Simulation summary

1. Si-substituted Pbca HfO2 (antipolar orthorhombic), Si/(all cations) = 6.25%, 0% biaxial strain relative to the polar phase's (111) plane, lowest-energy orientation for this phase, one Hf30Si2O64 SQS cell: r2SCAN+rVV10 mean Bader net atomic charge on silicon 3.27 e, mean Bader net atomic charge on hafnium 2.73 e, mean Bader net atomic charge on oxygen -1.38 e
2. ZrO2 in the tetragonal P42/nmc phase with 6.25% silicon substitution on the cation sublattice, -1% biaxial strain relative to the polar phase's (111) plane, lowest-energy orientation for this phase, one Zr30Si2O64 SQS cell: r2SCAN+rVV10 mean Bader net atomic charge on silicon 3.31 e, mean Bader net atomic charge on zirconium 2.69 e, mean Bader net atomic charge on oxygen -1.37 e
3. Hf0.5Zr0.5O2 with the monoclinic P21/c structure and 6.25% cationic substitution by Si, +2% biaxial strain relative to the polar phase's (111) plane, lowest-energy orientation for this phase, one Hf15Zr15Si2O64 SQS cell: r2SCAN+rVV10 mean Bader net atomic charge on silicon 3.28 e, mean Bader net atomic charge on hafnium 2.72 e, mean Bader net atomic charge on zirconium 2.68 e, mean Bader net atomic charge on oxygen -1.37 e
4. antipolar orthorhombic (Pbca) HfO2 with Si on 12.5% of the cation sites, with the dopants filling adjacent cation planes in turn, normal to the polar phase's a axis, no external stress, supercell composition Hf28Si4O64: r2SCAN+rVV10 mean Bader net atomic charge on silicon 3.29 e, mean Bader net atomic charge on hafnium 2.73 e, mean Bader net atomic charge on oxygen -1.40 e
5. tetragonal P42/nmc HfO2 with Si and Ce substituting 6.25% and 6.25% of the cations, respectively, fully relaxed Hf28Si2Ce2O64 supercell, one special quasi-random structure: r2SCAN+rVV10 (remark: the tetragonal cell is distorted, and is tetragonal only on average) mean Bader net atomic charge on silicon 3.32 e, mean Bader net atomic charge on hafnium 2.74 e, mean Bader net atomic charge on cerium 2.43 e, mean Bader net atomic charge on oxygen -1.38 e
6. cubic zinc-blende GaN with Si substituted on 6.25% of the cation sites and 2.08% of the cation sites left vacant for charge compensation, fully relaxed Ga44Si3N48 supercell, one special quasi-random structure: r2SCAN+rVV10 mean Bader net atomic charge on silicon 3.14 e, mean Bader net atomic charge on gallium 1.66 e, mean Bader net atomic charge on nitrogen -1.72 e
7. monoclinic (P21/c) HfO2 with Si on 6.25% of the cation sites and uncompensated vacancies on 1.56% of the O sites, stress-free, one quasi-random Hf30Si2O63 cell: r2SCAN+rVV10 mean Bader net atomic charge on silicon 2.63 e, mean Bader net atomic charge on hafnium 2.72 e, mean Bader net atomic charge on oxygen -1.38 e
8. antipolar orthorhombic (Pbca) Hf0.5Zr0.5O2 with Si on 3.12% of the cation sites and uncompensated vacancies on 1.56% of the O sites, stress-free, one quasi-random Zr16Hf15SiO63 cell: r2SCAN+rVV10 mean Bader net atomic charge on silicon 3.25 e, mean Bader net atomic charge on hafnium 2.70 e, mean Bader net atomic charge on zirconium 2.65 e, mean Bader net atomic charge on oxygen -1.37 e
9. Si:HfO2, tetragonal P42/nmc, 6.25% cation-site substitution with 3.12% O-site vacancies that are not charge-compensated, fully relaxed Hf30Si2O62 supercell, one special quasi-random structure: r2SCAN+rVV10 mean Bader net atomic charge on silicon 3.31 e, mean Bader net atomic charge on hafnium 2.65 e, mean Bader net atomic charge on oxygen -1.39 e
10. antipolar orthorhombic (Pbca) ZrO2 with Si on 9.38% of the cation sites, stress-free, one quasi-random Zr29Si3O64 cell: r2SCAN+rVV10 mean Bader net atomic charge on silicon 3.28 e, mean Bader net atomic charge on zirconium 2.69 e, mean Bader net atomic charge on oxygen -1.37 e
11. Si-substituted Pbca ZrO2 (antipolar orthorhombic), Si/(all cations) = 3.12%, fully relaxed Zr31SiO64 supercell, one special quasi-random structure: r2SCAN+rVV10 mean Bader net atomic charge on silicon 3.27 e, mean Bader net atomic charge on zirconium 2.69 e, mean Bader net atomic charge on oxygen -1.35 e
12. Si-substituted Pbca Hf0.5Zr0.5O2 (antipolar orthorhombic), Si/(all cations) = 12.5%, fully relaxed Hf14Zr14Si4O64 supercell, one special quasi-random structure: r2SCAN+rVV10 mean Bader net atomic charge on silicon 3.29 e, mean Bader net atomic charge on hafnium 2.73 e, mean Bader net atomic charge on zirconium 2.68 e, mean Bader net atomic charge on oxygen -1.39 e
13. antipolar orthorhombic (Pbca) ZrO2 with Si on 12.5% of the cation sites, with the dopants filling adjacent cation planes in turn, normal to the polar phase's c axis, no external stress, supercell composition Zr28Si4O64: r2SCAN+rVV10 mean Bader net atomic charge on silicon 3.30 e, mean Bader net atomic charge on zirconium 2.69 e, mean Bader net atomic charge on oxygen -1.38 e
14. P21/c monoclinic phase of ZrO2 with Si dopants on 6.25% of cation sites and Ti co-dopants on 6.25%, fully relaxed Zr28Si2Ti2O64 supercell, one special quasi-random structure: r2SCAN+rVV10 (remark: the monoclinic phase is strongly distorted) mean Bader net atomic charge on silicon 3.30 e, mean Bader net atomic charge on zirconium 2.68 e, mean Bader net atomic charge on titanium 2.35 e, mean Bader net atomic charge on oxygen -1.35 e
15. Si:Hf0.5Zr0.5O2, tetragonal P42/nmc, 3.12% cation-site substitution with 3.12% O-site vacancies that are not charge-compensated, fully relaxed Zr16Hf15SiO62 supercell, one special quasi-random structure: r2SCAN+rVV10 mean Bader net atomic charge on silicon 3.30 e, mean Bader net atomic charge on hafnium 2.73 e, mean Bader net atomic charge on zirconium 2.55 e, mean Bader net atomic charge on oxygen -1.37 e
16. antipolar orthorhombic (Pbca) ZrO2 with Si on 3.12% of the cation sites and uncompensated vacancies on 1.56% of the O sites, stress-free, one quasi-random Zr31SiO63 cell: r2SCAN+rVV10 mean Bader net atomic charge on silicon 1.86 e, mean Bader net atomic charge on zirconium 2.69 e, mean Bader net atomic charge on oxygen -1.35 e